{"formula": "hydroxylated monoclinic ZrO2(-111), with 4.5 bridging OH per nm²", "case": "surface Zr atom (bonded to 6 O and H; 1.3 Å below the adsorbate-free surface's top heavy atom) beside the adsorbed product of the step O-H* + SiH2Cl2 → O-SiH2Cl* + HCl, coverage 0.75 per nm²", "xc": "PBEsol ΔSCF on r²SCAN+rVV10 geometries", "remark": "its lab check passed, but had no case like this; the product may have lower forms; less sure for a transition metal in a compound", "Zr 3d5/2 chemical shift referenced to the substrate's own Zr 3d5/2 line [eV]": 0.10}